Simulation summary

- gas-phase reaction HfH4 + HF → HfH3F + H2: PBE0-D3(BJ) reaction enthalpy change, ΔH_rxn (298 K) -239.0 kJ/mol, entropy of reaction at 298 K and 1 bar -9 J/(mol K)
- Nb [Im-3m], C trapped at a vacancy, C next to 6 Nb, including the vacancy's formation, C taken from diamond: RPBE on rescaled r2SCAN geometries (remark: not checked against measurements) energy of solution ΔE_sol (ZPE not included) 1.38 eV
- methylated amorphous SiO2 with 2.8 Si-CH3/nm² and 1.4 OH/nm² (model of SiOCH), reaction Mo(cht)(CO)3 → Mo(cht)(CO)2* + CO (Mo(cht)(CO)3 = tricarbonyl(cycloheptatriene)molybdenum), A = 1.45 nm² per cell: r2SCAN+rVV10 (remark: one patch of a glass that a learned potential made; the slab may have a lower form) Mo–O separation at the saddle point for the bond that forms 2.41 Å, dTS(Mo–C) of the bond cleaved in the reaction 2.71 Å, lower limit of the transition-state imaginary frequency 82 1/cm
- the gas-phase dissociative electron attachment e⁻ + InClBr → InBr + Cl⁻: r2SCAN-D4//ωB97X-D3(BJ) (remark: not checked against measurements) thermodynamic energy threshold E_thr at 0 K -1.47 eV
- an isolated pair of neutral V and Kr atoms, lowest electronic state found, head-on collision, by centre-of-mass energy: scalar-relativistic ωB97M-V (remark: not checked against measurements) closest-approach distance at 1 eV 2.231 Å, closest-approach distance at 3 eV 1.953 Å, closest-approach distance at 10 eV 1.651 Å, closest-approach distance at 30 eV 1.364 Å, closest-approach distance at 100 eV 1.058 Å, closest-approach distance at 300 eV 0.807 Å
- amorphous HfO2 surface with an OH density of 6.7 nm⁻², reaction O-H* + Hf(MeCp)2Me(OMe) → O-Hf(MeCp)2(OMe)* + CH4 (Hf(MeCp)2Me(OMe) = methoxo(methyl)bis(methylcyclopentadienyl)hafnium) at a full inhibitor layer of aniline (bound by aniline + OH* → C6H6N* + H2O; 4.2 per nm²), A = 1.19 nm² per cell: optB88-vdW//r2SCAN+rVV10 (remark: not checked against measurements; a surface atom is drawn up, over an unknown barrier; from a constrained structure, not a true saddle; one patch of a glass that a learned potential made) transition-state energy relative to the separated reactants 2.48 eV, energy barrier with respect to the adsorbed state 3.49 eV, transition-state energy difference between the inhibited and uninhibited surfaces (inhibited − uninhibited, each at its best site) 3.13 eV
- non-crystalline InGaZnO4, O atom (bonded to 1 In, 1 Ga and 1 Zn; 3.58 Å from the defect) at interstitial H (charge +1; as a hydroxyl; nearest metals Zn at 2.5 Å, Zn at 2.5 Å, In at 2.6 Å, In at 2.8 Å and In at 3.1 Å): r2SCAN meta-GGA (remark: such values missed their lab check; a learned potential made the glass; includes a lasting rearrangement of the glass; the sign means little, as η is near 1) ¹⁷O quadrupolar coupling constant C_Q 5.16 MHz, asymmetry parameter η of the electric field gradient tensor 0.97
- N interstitial at the Σ5 (210)[001] symmetric tilt grain boundary in CsCl-type NiAl, Γ = 1/0.73 atoms/nm²: DFT (PBEsol) (remark: not checked against measurements) minimum segregation energy over all sites, referenced to an interstitial site in bulk NiAl (negative = attractive) -1.58 eV
- the aqueous equilibrium [Ni(H2O)6]²⁺ + C2H3N3 ⇌ [Ni(C2H3N3)(H2O)5]²⁺ + H2O, ligand, in any protonation state: 1,2,4-triazole: ωB97M-V/SMD//B3LYP-D4 with no outer waters (remark: this method missed its lab check; the method's mean absolute error on like measurements is 8.1 log units) common logarithm of the equilibrium binding constant at 25 °C 1.6, ΔG° of reaction at 25 °C -9.4 kJ/mol
- ferroelectric Pca2_1 Hf0.5Zr0.5O2(001) film sandwiched between Mo(110) electrodes under short-circuit conditions, 8 cation layers thick, ordered alloy, bcc Mo strained to match the film, abrupt interfaces, single domain, polarization relative to cubic fluorite, 1/6 extra O per outermost cation at the top interface, P pointing away from that interface: HSE06 band edges on the r2SCAN+rVV10 line-up (remark: this method missed its lab check) electron injection barrier at the electrode from which the polarization points away 1.88 eV, Φn (P pointing toward the interface) 1.96 eV, Φp (P pointing away from the interface) 3.88 eV, Φp (P pointing toward the interface) 3.81 eV
- the gas-phase dissociation Ir(dmae)2 → Ir(dmae) + dmae, dmae: 2-dimethylaminoethoxo: PBE0-D3(BJ)//ωB97X-D3(BJ) (remark: not checked against measurements) bond dissociation energy at 0 K 5.59 eV
- β-phase Ga2O3 (C2/m) at a doping level of 1.6×10²¹ cm⁻³ (Cl substituting for 2.78% of the O atoms), neutral dopant in a periodic supercell, site coordinated by 3 Ga (1 tetrahedral), undoped r2SCAN lattice parameters, Cs site symmetry, without SOC: TASK on r2SCAN geometries (remark: not checked against measurements) ratio of free-electron concentration to dopant concentration 1
- gaseous ZrH2F⁺, singlet, cation of: fluorodihydridozirconium: ωB97X-D3(BJ) centre-to-ligand Zr–H distance 1.788 Å, distance between the zirconium and fluorine atoms 1.823 Å, angle F-Zr-H 104 °, H-Zr-H bond angle 108 °
- the reaction Hf(N(CH3)2)(NH)* → Hf(HN(CH3)2)N* on Hf/N-terminated HfN(100): optB88-vdW//rev-vdW-DF2 (remark: the same calculation in rev-vdW-DF2 missed its lab check; the program warned about an electronic state) ETS − EIS, with the adsorbed reactant as initial state 2.22 eV
- pristine cobalt (0001) substrate, Cl atom (bonded to 3 Co of the surface; one of 2 alike) of reacted SiCl4 (split into Cl2Si (on Co) and 2 × Cl (on Co)), adsorbate coverage of 1.19 per nm²: r2SCAN ΔSCF on r2SCAN+rVV10 geometries (remark: not checked against measurements; other products may be lower) chemical shift of the chlorine 2p3/2 binding energy relative to chlorine bonded to silicon in SiCl4 vapour, corrected by adding the work function of the adsorbate-free surface -3.07 eV, initial-state contribution to the Cl 2p3/2 core-level shift relative to Cl bonded to Si in gas-phase SiCl4, with the work function of the adsorbate-free surface added 0.21 eV, Cl 2p3/2 final-state shift (screening part only) vs. Si-bonded Cl in SiCl4(g), after adding the adsorbate-free surface work function -3.28 eV
- missing O atom near the interface of amorphous Al2O3 with amorphous SiO2, site in the amorphous Al2O3 film, 0.6 Å off interface 1, bonds to 1 aluminum and 1 silicon: HSE06 hybrid DFT (remark: one site in one model) M_tot (spin) for charge state 0 0.00 μB, shortest distance between neighbouring atoms across the vacancy, Si-Al, charge state 0 2.39 Å